Calculated properties

1. HfMnNiRh [P-42m, No. 111]: GGA-PBEsol average volume per atom 14.4 A^3/atom
2. LaMnO6Sb [P312, No. 149], at 6 gigapascals: r²SCAN largest local spin magnetic moment μ_spin 2.618 Bohr magnetons, M_orb for the most magnetic atomic species -0.018 Bohr magnetons
3. CdNdRh2 [Pmma, No. 51]: HSE12s (remark: 4f levels left out) computed VBM–CBM gap 0.00 eV
4. AlHfN6Zr4 [C2/m, No. 12], (001) biaxial strain, ε = -1%: HISS computed VBM–CBM gap 0.00 eV
5. BrCs2IO8 [I-4m2, No. 119]: HSE average volume per atom 22.1 A^3/atom
6. Co3Cu2Ni2 [R3m, No. 160], at 9 gigapascals: GGA-PBEsol magnetic moment per atom 0.82 μB/atom
7. Al8Au [I4/mmm, No. 139], (100) biaxial strain, ε = +0.75%: r2SCAN-L average DOS within approximately ±0.2 eV of the Fermi level 0.330 states/eV per atom
8. monoclinic copper germanium sulfide, +2.25% [001]/[010] shear strain: GGA-PBEsol strain energy per atom 1.075 meV per atom, shearing stress 0.852 GPa
9. potassium tetrachloroaurate(III) [P21/c, No. 14], +1.6% strain applied along the [010] axis: WC average electron effective mass 0.94 m_e
10. Al2Ga3P4Sb [Imm2, No. 44], (001) biaxial strain, ε = +1.5%: r²SCAN average electron effective mass 0.22 m_e
11. C2CoGd [Cc, No. 9]: PBEsol+SOC computed VBM–CBM gap 0.00 eV
12. BiFeO [R-3m, No. 166]: r²SCAN magnetic moment per atom 1.34 μB/atom
13. Nb4WCr3N4 [Amm2]: GGA-PBEsol average volume per atom 11.2 A^3/atom
14. AuBi3O6 [P2/m, No. 10]: WC average volume per atom 15.4 A^3/atom
15. MgO3Sn2 [P4mm, No. 99]: r2SCAN+D3(BJ) formation enthalpy -1.78 eV/atom
16. Ba3O8Pb5 [I4mm, No. 107]: LDA (remark: doubtful: it relaxed to a cell whose proportions differ from the given one's by over 8%) hole effective mass (harmonic mean over directions) 3.219 m_e